Computed values

Ag2 La2 Si1 Sn1 (P3m1, #156), Ag$_{\mathrm{Si}}^{×}$ center, supercell of 24 atoms
functional: HISS
remark: doubtful: the cells may differ in a second way, such as a distortion that only some of them made, so their differences needn't come from the stated change
density of states within about 0.4 eV of the Fermi energy: 0.313 states/eV per atom

AlB2-type MoB$_2$, Sc$_{\mathrm{Mo}}$ center, 1 out of 8
functional: DFT (LDA)
density of states within about 0.4 eV of the Fermi energy: 0.432 states/eV per atom

Nb7 Ti1 (I4/mmm, #139), Hf$_{\mathrm{Nb}}$ center (site 1 of 3), 1 out of 28
functional: DFT-PBEsol
density of states within about 0.4 eV of the Fermi energy: 1.491 states/eV per atom

La1 Ru1 Sn1 (C2/m, #12)
functional: vdW-DF3-opt2
density of states within about 0.4 eV of the Fermi energy: 0.524 states/eV per atom

As2 Hf6 Mn1 (P-62m, #189), Si$_{\mathrm{As}}$ center, 1 out of 6
functional: r²SCAN+rVV10
density of states within about 0.4 eV of the Fermi energy: 0.628 states/eV per atom
spin polarization near the Fermi level: 4.19 %
total spin moment per cell: 8.579 Bohr magnetons
maximum site-projected spin moment: 2.588 Bohr magnetons

Cu4 Hf3 Si4 (C2/m, #12)
functional: DFT-r2SCAN
density of states within about 0.4 eV of the Fermi energy: 0.370 states/eV per atom

Cu6 Pd1 (R-3m, #166), V$_{\mathrm{Pd}}^{×}$ center, supercell of 28 atoms
functional: MGGAC
density of states within about 0.4 eV of the Fermi energy: 0.289 states/eV per atom

Ag2 Ga2 In1 Sn3 (C222, #21)
functional: AM05
density of states within about 0.4 eV of the Fermi energy: 0.397 states/eV per atom

Mo1 P4 Ta2 W1 (P-6m2, #187), V$_{\mathrm{P}}^{×}$ center (next to 3 Mo and 3 Ta), supercell of 32 atoms
functional: DFT-PBEsol
density of states within about 0.4 eV of the Fermi energy: 0.472 states/eV per atom

Ge2 Rh3 (P-3m1, #164), Si$_{\mathrm{Ge}}$ center, 1 out of 12
functional: HISS
remark: doubtful
density of states within about 0.4 eV of the Fermi energy: 0.216 states/eV per atom

Bi1 Ge1 La4 Te2 (P2/m, #10), Mo$_{\mathrm{Bi}}$ center, 1 out of 4
functional: DFT-PBEsol
density of states within about 0.4 eV of the Fermi energy: 0.289 states/eV per atom

Hf2 Mg1 Ni9 (C2/m, #12), Co$_{\mathrm{Ni}}$ center (site 2 of 3), 1 out of 27
functional: DFT-PBEsol
density of states within about 0.4 eV of the Fermi energy: 1.015 states/eV per atom
spin polarization near the Fermi level: -15.76 %
maximum site-projected spin moment: 1.573 Bohr magnetons

YbIr2 (Fd-3m), neutral Yb vacancy, 24-atom cell
functional: rSCAN
remark: doubtful: the average over energy may be far from the value at the Fermi level itself, and can even change the other way
density of states within about 0.4 eV of the Fermi energy: 0.979 states/eV per atom

Te5 Ti3 (P-1, #2), V$_{\mathrm{Ti}}^{×}$ center (site 4 of 4), supercell of 32 atoms
functional: BEEF-vdW
density of states within about 0.4 eV of the Fermi energy: 0.692 states/eV per atom

Ti8C3N2 (C2/m), neutral C vacancy (site 1 of 2), 26-atom cell
functional: DFT-HSE06
density of states within about 0.4 eV of the Fermi energy: 0.451 states/eV per atom

Hf4 Se5 Ta1 Te5 (P3m1, #156)
functional: HSE06+D3(BJ)
remark: doubtful: the cell's symmetry or starting geometry may have kept it from a lower structure
density of states within about 0.4 eV of the Fermi energy: 0.213 states/eV per atom

Co5 Fe3 (P4mm, #99)
functional: MVS
density of states within about 0.4 eV of the Fermi energy: 0.761 states/eV per atom
spin polarization near the Fermi level: -66.89 %
maximum site-projected spin moment: 2.988 Bohr magnetons

Ca1 Fe4 La3 O12 (Pm, #6), La$_{\mathrm{Fe}}^{×}$ center (site 2 of 2), supercell of 40 atoms
functional: DFT-PBEsol
density of states within about 0.4 eV of the Fermi energy: 0.390 states/eV per atom
spin polarization near the Fermi level: -77.56 %
total spin moment per cell: 20.71 Bohr magnetons
maximum site-projected spin moment: 3.300 Bohr magnetons

C1 Ta1 Ti1 (R3m, #160), Mo$_{\mathrm{Ta}}$ center (site 1 of 2), 1 out of 8
functional: DFT-PBEsol
density of states within about 0.4 eV of the Fermi energy: 0.683 states/eV per atom

Ba2 Cu4 Ge3 Sn1 (P-4m2, #115), V$_{\mathrm{Ba}}^{×}$ center, supercell of 30 atoms
functional: DFT-PBEsol
remark: doubtful: it relaxed to a cell whose proportions differ from the given one's by over 8%
density of states within about 0.4 eV of the Fermi energy: 0.505 states/eV per atom

Al2 Np1 (Fd-3m, #227), Sr$_{\mathrm{Np}}$ center, x_Sr = 25%
functional: PBEsol+SOC
density of states within about 0.4 eV of the Fermi energy: 1.511 states/eV per atom
total spin moment per cell: 11.16 Bohr magnetons
maximum site-projected spin moment: 3.470 Bohr magnetons
largest orbital moment magnitude on any atom: 3.198 Bohr magnetons

Au11 Cu1 Sr1 (P-1, #2), H$_{\mathrm{i}}^{×}$ center, supercell of 26 atoms
functional: DFT-r2SCAN
density of states within about 0.4 eV of the Fermi energy: 0.247 states/eV per atom

Mg3Zn2Sn (P4/mmm), neutral Zn-on-Sn antisite, 54-atom cell
functional: DFT-PBEsol
density of states within about 0.4 eV of the Fermi energy: 0.356 states/eV per atom

Al5 Ir1 (I4/mcm, #140), Al$_{\mathrm{i}}^{×}$ center, supercell of 24 atoms
functional: HSEsol
density of states within about 0.4 eV of the Fermi energy: 0.168 states/eV per atom

Rh3 Si1 Zr2 (R-3m, #166)
functional: HSE12s
density of states within about 0.4 eV of the Fermi energy: 0.475 states/eV per atom

Ga1 Ge7 Zr4 (C2, #5), Zn$_{\mathrm{Ga}}$ center, 1 out of 4
functional: DFT (LDA)
density of states within about 0.4 eV of the Fermi energy: 0.252 states/eV per atom

Mg2 Sr3 (P4/mbm, #127), La$_{\mathrm{Sr}}$ center (14-fold site), 1 out of 24
functional: DFT-PBEsol
density of states within about 0.4 eV of the Fermi energy: 1.117 states/eV per atom

Co2Ni3As2 (Ibam)
functional: DFT-r2SCAN
density of states within about 0.4 eV of the Fermi energy: 0.824 states/eV per atom

Al2 Cu4 Mn1 Zn1 (P4/mmm, #123), Hg$_{\mathrm{Al}}$ center (next to 8 Cu and 4 Mn), 1 out of 8
functional: DFT-r2SCAN
remark: doubtful: it relaxed to a cell whose proportions differ from the given one's by over 8%
density of states within about 0.4 eV of the Fermi energy: 0.293 states/eV per atom
spin polarization near the Fermi level: -15.01 %
total spin moment per cell: 16.24 Bohr magnetons
maximum site-projected spin moment: 3.956 Bohr magnetons

TaNb2MoS8 (Cm), neutral Ta-on-Nb antisite (site 2 of 2), 24-atom cell
functional: r²SCAN+rVV10+SOC
density of states within about 0.4 eV of the Fermi energy: 0.518 states/eV per atom

ScFeCo2C (P4/mmm)
functional: DFT-r2SCAN
remark: doubtful
density of states within about 0.4 eV of the Fermi energy: 0.495 states/eV per atom
spin polarization near the Fermi level: -9.85 %
maximum site-projected spin moment: 1.632 Bohr magnetons

Mo1 Nb3 W2 (P4mm, #99), Mo$_{\mathrm{Nb}}^{×}$ center (next to 4 Mo and 4 W), supercell of 24 atoms
functional: vdW-DF3-opt1
density of states within about 0.4 eV of the Fermi energy: 0.612 states/eV per atom